GGA-PBEsol predicts that the cadmium zinc telluride CdZn$_3$Te$_4$ in #38 has a hole mass (harmonic mean over directions) of 0.174 m_e. optB88-vdW predicts that the magnesium cadmium oxide Mg$_2$Cd$_3$O$_5$ in #44 has a hole mass (harmonic mean over directions) of 1.526 m_e. GGA-PBE gives the lead cadmium telluride PbCdTe$_2$ in #156 a hole mass (harmonic mean over directions) of 0.521 m_e, an elastic constant C11 of 35.43 GPa, an elastic constant C12 of 19.16 GPa, an elastic constant C13 of 20.18 GPa and an elastic constant C33 of 38.85 GPa. r²SCAN+D3(BJ) gives BrF$_3$ in #36 a hole mass (harmonic mean over directions) of 1.888 m_e. PBE+D3(BJ) gives AlB$_7$N$_8$ in #8 (pressurized to 2 GPa) (remark: doubtful) a hole mass (harmonic mean over directions) of 1.070 m_e. WC predicts that the strontium lead tin oxide SrPbSn$_2$O$_6$ in #121 has a hole mass (harmonic mean over directions) of 1.361 m_e. optB88-vdW gives AlB3N4 in Pmm2 (at 4 GPa) (remark: doubtful) a hole mass (harmonic mean over directions) of 1.187 m_e. r²SCAN gives the magnesium hafnium tin oxide Mg$_4$HfSnO$_8$ in #10 (remark: doubtful) a hole mass (harmonic mean over directions) of 2.257 m_e. GGA-PBEsol gives the scandium aluminum nitride ScAlN$_2$ in #187 a hole mass (harmonic mean over directions) of 0.379 m_e. GGA-PBE predicts that a sheet of vanadium molybdenum oxide V$_2$MoO$_8$ (+0.5% uniaxial strain along the shortest lattice vector) has a hole mass (harmonic mean over directions) of 5.696 m_e, an energy relative to the unstrained cell of 0.120 meV/atom and a uniaxial stress, positive in tension of 0.267 N/m. MS2 predicts that the mercury zinc telluride HgZn$_5$Te$_6$ in #8 has a hole mass (harmonic mean over directions) of 0.186 m_e. GGA-PBEsol predicts that the cadmium zinc sulfide CdZnS$_2$ in #8 (applied [100]–[010] shear of +3.6%) has a hole mass (harmonic mean over directions) of 0.384 m_e, an energy relative to the unstrained cell of 1.847 meV/atom and a shear stress of 0.745 GPa.